Calculated properties

We ran DFT (r2SCAN) on LiCuS (Fddd, no. 70) and found that its magnetic moment is 0.0 μB/atom.

We ran r2SCAN+rVV10 on KHgScTe3 (R3m, no. 160) and found that its magnetic moment is 0.0 μB/atom.

We ran an independent-particle absorption spectrum (r2SCAN, shifted to HSE06's gap) on HfO2 (P42/nmc) (gap: HSE06, wavelength: 589, thickness: 500) and found that its νd is 50.1.

When Na4MnOF4 (R3m) is calculated with r2SCAN+U, the magnetic moment is 0.0 μB/atom.